{"compound": "Ag9PdCu6", "space_group": "R3m, #160", "system": "intermediate pair", "method": "r2SCAN+SOC", "remark": "doubtful: it includes the strain energy of another functional's geometry", "interaction energy of the pair (negative for attraction) [eV]": -0.012}
{"compound": "TiCu2", "space_group": "P6/mmm, #191", "method": "PBEsol", "elastic Debye temperature [K]": 417.9}
{"compound": "YTi2Rh3(101)", "space_group": "P4/mmm, #123", "system": "8.8-Å-thick slab", "method": "MS-PBEl", "remark": "doubtful: it includes the strain energy of another functional's geometry", "surface energy [J/m2]": 2.09}
{"compound": "BaCaGa6SiGe", "space_group": "Amm2, #38", "method": "PET-OMat-S (machine-learned potential)", "bulk modulus [GPa]": 50}
{"compound": "Mn3Si4(001)", "space_group": "I4/mmm, #139", "system": "9.2-Å-thick slab", "method": "HSEsol", "density of states within about 0.2 eV of the Fermi level [states/eV per atom]": 0.217, "spin polarisation near the Fermi level [%]": -10.42, "largest spin moment on one atom [μB]": 1.030}
{"compound": "CoPt3", "space_group": "Pm-3m", "system": "Ga substituting for Pt, 16.7% Ga", "method": "LDA", "density of states within about 0.4 eV of the Fermi level [states/eV per atom]": 1.259, "spin polarisation near the Fermi level [%]": -43.46, "net spin moment of the cell [μB]": 4.117, "largest spin moment on one atom [μB]": 1.544}
{"compound": "GdPt2In", "space_group": "P63/mmc", "method": "r2SCAN", "density of states within about 0.2 eV of the Fermi level [states/eV per atom]": 0.479, "spin polarisation near the Fermi level [%]": 7.86, "largest spin moment on one atom [μB]": 6.839}
{"compound": "Ba3YHf2O9", "space_group": "P-3m1, #164", "system": "K_Ba (site 1 of 2), doped with 11.1% potassium", "method": "HSE06", "remark": "doubtful: a missing or small moment may come from starting with too little spin, or none", "density of states within about 0.4 eV of the Fermi level [states/eV per atom]": 0.536}
{"compound": "TiPd14Sn", "space_group": "P4/mmm, #123", "system": "Ti_Pd^× (site 3 of 5), pure-element reservoirs, 32-atom supercell", "method": "r2SCAN", "defect formation energy [eV]": -2.40}
{"compound": "CuIn2PSe2", "space_group": "I-4m2", "method": "SevenNet-0 (machine-learned potential)", "energy of formation [eV/atom]": -0.38}
{"compound": "Cd3Zn3S4Te2", "space_group": "P3m1", "system": "In substituting for Zn (site 3 of 3), 1 in 12", "method": "r2SCAN+rVV10", "computed widest gap near the Fermi level [eV]": 0.726, "computed gap between filled and empty levels [eV]": 0.000}
{"compound": "Y5GaGe3", "space_group": "Cm, #8", "method": "HSE06", "volume [Å³/atom]": 24.0}
{"compound": "RuCu2Al3", "space_group": "P4/mmm", "system": "(110) surface, 12.8 Å film", "method": "r2SCAN+rVV10", "surface energy [J/m2]": 1.83}
{"compound": "B5N4P", "space_group": "I-4m2, #119", "method": "PBEsol", "volume [Å³/atom]": 6.9}
{"compound": "Ag4Zn", "space_group": "C2/m", "system": "(100) surface, 9.5 Å film", "method": "r2SCAN+SOC", "work function [eV]": 3.97}
{"compound": "GaAl3As2Sb2", "space_group": "P3m1, #156", "system": "Cd_Ga, 1 out of 4", "method": "MACE-MPA-0 (machine-learned potential)", "substitution energy [eV]": 0.36}
{"compound": "ZrNiSi", "space_group": "P4/nmm", "method": "PET-OMat-S (machine-learned potential)", "bulk modulus [GPa]": 152}
{"compound": "MnSe2O5", "space_group": "C2/c", "system": "neutral Mn vacancy, 32-atom cell", "method": "PBEsol", "net spin moment of the cell [μB]": 13, "largest spin moment on one atom [μB]": 4.100}
{"compound": "Sc4Cu4PO7", "space_group": "Cm, #8", "system": "near pair", "method": "r2SCAN", "shortest distance between the two P atoms [Å]": 4.128}
{"compound": "Li2TeF6(11-20)", "space_group": "P-31m, #162", "system": "10.1-Å-thick slab", "method": "HSE06", "computed band gap [eV]": 6.10}
{"compound": "ZrVSe4(001)", "space_group": "P21, #4", "system": "13.1-Å-thick slab", "method": "PBEsol", "mean distance to the nearest neighbour [Å]": 2.511, "distance between the film's outermost nuclei [Å]": 12.50, "shortest distance between two atoms [Å]": 2.411}
{"compound": "LaAgF4(101)", "space_group": "P4/mmm, #123", "system": "9.9-Å-thick slab", "method": "PBEsol", "surface energy [J/m2]": 0.36}
{"compound": "TaRu2Pt", "space_group": "P4/mmm, #123", "system": "V_Pt^×, pure-element reservoirs, 32-atom supercell", "method": "r2SCAN", "defect formation energy [eV]": 4.08}
{"compound": "Ti5Nb(010)", "space_group": "Amm2, #38", "system": "8.2-Å-thick slab", "method": "r2SCAN", "surface energy [J/m2]": 1.96}
{"compound": "MgIn12Sn3", "space_group": "P4/mmm, #123", "method": "PBEsol", "density of states within about 0.4 eV of the Fermi level [states/eV per atom]": 0.436}
{"compound": "Pd2PtSn2", "space_group": "Cmc21, #36", "method": "HISS", "density of states within about 0.2 eV of the Fermi level [states/eV per atom]": 0.259}
{"compound": "Y3ZnGa2", "space_group": "P4/mmm, #123", "method": "SevenNet-l3i5 (machine-learned potential)", "volume [Å³/atom]": 23.0}
{"compound": "In3GaNAs3", "space_group": "Cm", "system": "(010) surface, 6.0 Å film", "method": "HSE12s", "ionization energy [eV]": 5.45}
{"compound": "MgHfZrAg(110)", "space_group": "P4mm, #99", "system": "4.5-Å-thick slab", "method": "r2SCAN", "density of states within about 0.2 eV of the Fermi level [states/eV per atom]": 0.686}
{"compound": "NiNb2S6", "space_group": "C2/m, #12", "method": "r2SCAN+rVV10", "density of states within about 0.2 eV of the Fermi level [states/eV per atom]": 0.157}
{"compound": "ScInN2(11-20)", "space_group": "P3m1, #156", "system": "5.3-Å-thick slab", "method": "MACE-MPA-0 (machine-learned potential)", "surface energy [J/m2]": 1.32}
{"compound": "Co2Al5", "space_group": "P63/mmc", "system": "Rh substituting for Co (6-fold site), 1 in 8", "method": "HSE06", "substitution energy [eV]": -1.55}